Compound & Space group & Case & Functional & Remark & Result \\
\hline
the aqueous conversion of [MoF4(OH)2]²⁻ (octahedral, triplet) to [MoOF4(H2O)]²⁻ (octahedral, singlet) & - & balanced by liquid water & r2SCAN-D4/SMD//B3LYP-D4 with no outer waters & not checked against measurements & standard ΔG at 25 °C 104.1 kJ/mol \\
amorphous InGaZnO4 of low density (5.24 g/cm³) & - & O atom (neighbours Zn at 2.06 Å (which has 3 O), In at 2.13 Å (5 O), In at 2.15 Å (6 O), In at 2.19 Å (5 O); 3.25 Å from the defect) at interstitial H (charge -1; as H on metal; nearest metals Zn at 1.6 Å, Zn at 1.7 Å, In at 3.3 Å, Zn at 3.4 Å and Zn at 3.4 Å) & HSE06 on r2SCAN geometries & such values missed their lab check; a learned potential made the glass; usually not the lowest form at this charge & C_Q(¹⁷O) 3.21 MHz; asymmetry parameter of the nuclear quadrupole interaction 0.64 \\
the gas-phase reaction AlMe2(nBu) → AlHMe2 + C4H8 & - & C4H8: 1-butene & transition-state theory on ωB97M(2)//PBE0-D3(BJ) & not checked against measurements & log10 of the first-order rate coefficient at the high-pressure limit, in s⁻¹, at 200 °C -0.8; log10 of the first-order rate coefficient at the high-pressure limit, in s⁻¹, at 300 °C 1.6; log10 of the first-order rate coefficient at the high-pressure limit, in s⁻¹, at 400 °C 3.4 \\
polar o-phase of HfO$_2$ (Pca2₁) & - & (111) film at 0% in-plane biaxial strain, single-domain switching, polar and nonpolar (spacer) layers trading places & HSE06 on r2SCAN+rVV10 geometries & another path to the same state is lower & theoretical bandgap (at the transition state) 6.55 eV \\
product complex of the gas-phase protolysis IrCp(CO)2 + N2H4 → Ir(NH2NH)(CO)2 + CpH & - & multiplicity: singlet & ωB97M-V//ωB97X-D3(BJ) & not checked against measurements & enthalpy relative to the separated reactants at 298 K 74.8 kJ/mol \\
aqueous equilibrium [Co(H2O)6]²⁺ + C2H4O7P2⁴⁻ ⇌ [Co(C2H4O7P2)(H2O)4]²⁻ + 2 H2O & - & ligand, in any protonation state: 1-hydroxyethane-1,1-diphosphonate & PBE0-D3(BJ)/SMD//B3LYP-D4 with no outer waters & the same calculation in ωB97M-V/SMD missed its lab check; the method's mean absolute error on like measurements is 8.8 log units & log₁₀ K$_{bind}$ (25 °C) 30.1 \\
β-Si3N4(0001) with 6.0 OH and 6.0 NH per nm² & - & MoO2Cl2 adsorbed on a full inhibitor layer of bis(dimethylamino)dimethylsilane (bound by SiMe2(NMe2)2 + H* → SiC4H12N* + C2H7N; 2.0 per nm²), 1.50 nm² cell & transition-state theory on r2SCAN+rVV10 & not checked against measurements; the slab has a lower form; with estimated vibrations & log10 of the molecular desorption rate constant in s⁻¹ at 250 °C 12.2 \\
clean Ru(0001) & - & reaction [C2H5O]* + Ru(chd)(CO)3 → [C2H5O]Ru(chd)(CO)2* + CO (Ru(chd)(CO)3 = tricarbonyl(1,3-cyclohexadiene)ruthenium) at a full inhibitor layer of ethanol (bound by EtOH → C2H5O* + ½ H2; 5.7 per nm²), less one molecule per cell,, simulation cell cross-section 1.57 nm² & optB88-vdW//r2SCAN+rVV10 & not checked against measurements; a spectator ligand has slipped on or left its metal & ΔE$_{rxn}$ (separated reactants → adsorbed products) -1.81 eV; overall reaction energy, separated reactants to separated products -0.01 eV \\
1L-SnS$_2$ on polar 1L-Ga$_2$S$_3$ (α-In$_2$Se$_3$ type) & - & 1×1 on 1×1 cells, the polar layer strained to fit & r2SCAN+rVV10 & not checked against measurements & biaxial strain of the α-In2Se3-type Ga2S3 layer 1.74 %; magnitude of the electrostatic potential step across a lone α-In2Se3-type Ga2S3 layer on this lattice 1.543 V; equi-biaxial in-plane strain ε$_∥$ in SnS$_2$ 0.00 % \\
amorphous InGaZnO_x (In/Ga/Zn molar ratio 5/1/6) & - & O atom (bonded to 2 In and 1 Zn; 2.87 Å from the defect) at an O vacancy holding two H (charge +2; as one H on metal and a hydroxyl; the missing O was bonded to 3 In; nearest metals In at 2.0 Å, In at 2.3 Å, In at 2.6 Å, In at 2.9 Å and In at 3.3 Å) & r2SCAN & such values missed their lab check; a learned potential made the glass & C_Q(¹⁷O) 4.89 MHz; asymmetry parameter of the nuclear quadrupole interaction 0.57 \\
MoSi$_2$ & I4/mmm & $\mathrm{W_{Mo}}$, chemical potentials bounded by the elemental phases or spontaneous vacancy formation, competing compounds not considered & RPBE on r2SCAN geometries & not checked against measurements; may not be converged with the cell's size & dissolution energy of W from bulk W (Mo-rich) 0.46 eV; dissolution energy of W from bulk W (Si-rich) -0.92 eV \\
interstitial C at an asymmetric Σ33 GB in bcc Mo, 33.6° ($\bar{2}$ $\bar{1}$3 5)/($\bar{3}$ $\bar{3}$ 2) & - & site ranked 32 of 76 by stability with a machine-learned interatomic potential (1 = most stable), 0.72 solute atoms/nm² & PBEsol & not checked against measurements & segregation energy E$_{seg}$, referenced to the lowest-energy site in bulk Mo (negative means segregation is favorable) -1.18 eV \\